DFT results

Q: What does B3LYP-D4/C-PCM with no outer waters give for aqueous [MoCl6]⁻ (octahedral, doublet)?
A: The shortest bond length from Mo to Cl is 2.345 Å and the longest bond length from Mo to Cl is 2.366 Å.

Task: estimate the B3LYP-D4/C-PCM with no outer waters result for [MoCl₂(OH)₂(H₂O)₂]⁻(aq) (S = 3/2 state in an octahedral environment).
Answer: shortest bond length from Mo to Cl 2.459 Å, longest bond length from Mo to Cl 2.517 Å, shortest bond length from Mo to hydroxide 2.045 Å, longest bond length from Mo to hydroxide 2.054 Å, shortest bond length from Mo to water 2.242 Å and longest bond length from Mo to water 2.272 Å